1. U3O8 [Cmmm], (100) surface, 6.9 Å film: r2SCAN ionization energy 5.58 eV
2. Al$_2$In$_3$As$_4$Sb(010) [Imm2], t$_{film}$ = 8.5 Å: HLE16 ionization energy 5.90 eV
3. HgBaAsF(100) [P4/nmm], t$_{film}$ = 4.4 Å: PBEsol ionization energy 3.86 eV
4. BiTlRbCs(010) [Imm2], t$_{film}$ = 12.5 Å: HSE06 ionization energy 2.04 eV